Simulation summary

Crystal, Case, Functional, Remark, Result
regular Si atom (as a self-trapping site) near the interface of SiO2 on Si3N4, "2.4 Å into the amorphous Si3N4 from interface 1, at a site bonded to 4 N", r2SCAN, one site in one model; the same calculation in HSE06 missed its lab check, effective Hubbard correlation energy U of the defect at charge -1 0.97 eV
interstitial In atom in the vicinity of the a-Al2O3/a-InGaZn4O7 interface, "0.7 Å into the amorphous InGaZn4O7 from interface 2, bonded to 5 O at charge +3, bonded to 5 O at charge +1", TASK, one site in one model; includes a wider rearrangement of the stack; the defect moves or rebonds away from this site; not converged with the cell's size; the same calculation in HSE06 missed its lab check, effective Hubbard correlation energy U of the defect at charge +2 -0.34 eV
Al2O3/Al0.25Ga0.75N(0001) interface with a nearby aluminum vacancy, "3.4 Å into the Al0.25Ga0.75N from interface 1, the Ga face, (0001), of Al0.25Ga0.75N against Al2O3, at a site bonded to 4 N", r2SCAN, one site in one model; the defect moves or rebonds away from this site; the same calculation in HSE06 missed its lab check, effective Hubbard correlation energy U of the defect at charge +3 0.99 eV
an O vacancy near the interface of Al2O3 on Si(001), "0.5 Å into the amorphous Al2O3 from interface 2, the lower (001) face of Si against Al2O3, at a site bonded to 1 Al + 1 Si", TASK, one site in one model; includes a wider rearrangement of the stack; not converged with the cell's size; a lower structure may be missing; the same calculation in HSE06 missed its lab check, effective Hubbard correlation energy U of the defect at charge +1 -1.49 eV
Si vacancy near the SiO2/relaxed Si0.25Ge0.75(001) interface, "8.0 Å into the Si0.25Ge0.75 from interface 1, at a site bonded to 3 Ge + 1 Si", r2SCAN, one site in one model; includes a wider rearrangement of the stack; the carrier is trapped on other atoms nearby; not converged with the cell's size; the same calculation in HSE06 missed its lab check, effective Hubbard correlation energy U of the defect at charge +1 0.35 eV; effective Hubbard correlation energy U of the defect at charge 0 0.28 eV
O interstitial in amorphous In-Ga-Zn-O (In:Ga:Zn = 2:3:1), "at a site where it rests at charge 0 as a peroxide ion, with O bonded to Ga at 1.90 Å, In at 2.16 Å, and O bonded to Ga at 1.94 Å, Zn at 2.18 Å", DD-PBE0, "a learned potential made the glass; not checked against measurements, and a related check on crystals missed; a single hole may be bound too weakly; one site in one model; includes a lasting rearrangement of the glass", U_eff -1.01 eV
V_Ga near the interface of SiO2 on polar Al0.25Ga0.75N surfaces, "5.8 Å into the Al0.25Ga0.75N from interface 1, the metal face, (0001), of Al0.25Ga0.75N against SiO2, at a site bonded to 4 N", HSE06, one site in one model; the defect moves or rebonds away from this site; not converged with the cell's size; an unsure charge correction; a broken-symmetry spin state; this method missed its lab check, effective Hubbard correlation energy U of the defect at charge +2 0.58 eV
Si vacancy near the interface of a Hf0.5Zr0.5O2/SiO2 stack on Si(001), "7.2 Å into the Si from interface 1, the upper (001) face of Si against SiO2, at a site bonded to 4 Si", HSE06, one site in one model; a nearby site is lower; a lower state of another sort isn't counted; the defect moves or rebonds away from this site; this method missed its lab check, effective Hubbard correlation energy U of the defect at charge 0 0.28 eV; effective Hubbard correlation energy U of the defect at charge -1 0.42 eV
C_i near the SiO2/4H-SiC(11-20) interface, "0.7 Å into the 4H-SiC from interface 2, bonded to 1 C + 3 Si at charge +2, bonded to 1 C + 3 Si at charge -2", HSE06, one site in one model; includes a wider rearrangement of the stack; the defect moves or rebonds away from this site; not converged with the cell's size; this method missed its lab check, effective Hubbard correlation energy U of the defect at charge -1 -0.87 eV
a Si vacancy near the interface of pseudomorphic Si0.5Ge0.5 on Si(001), "7.5 Å into the Si from interface 1, at a site bonded to 4 Si", HSE06, one site in one model; this method missed its lab check, effective Hubbard correlation energy U of the defect at charge +1 0.06 eV; effective Hubbard correlation energy U of the defect at charge 0 0.59 eV; effective Hubbard correlation energy U of the defect at charge -1 0.13 eV
Ga vacancy near the pseudomorphic Al0.25Ga0.75N/GaN(0001) interface, "6.1 Å into the Al0.25Ga0.75N from interface 2, the N face, (000-1), of GaN against Al0.25Ga0.75N, at a site bonded to 4 N", r2SCAN, one site in one model; the defect moves or rebonds away from this site; includes a wider rearrangement of the stack; a broken-symmetry spin state; the same calculation in HSE06 missed its lab check, effective Hubbard correlation energy U of the defect at charge +1 0.34 eV
nitrogen substituting for oxygen near the interface of amorphous SiO2 on amorphous InGaZnO4, "2.5 Å into the amorphous InGaZnO4 from interface 1, at a site bonded to 1 Ga + 1 In + 1 Zn", TASK, one site in one model; a nearby site is lower; a lower state of another sort isn't counted; includes a wider rearrangement of the stack; not converged with the cell's size; an unsure charge correction; the same calculation in HSE06 missed its lab check, effective Hubbard correlation energy U of the defect at charge +3 0.67 eV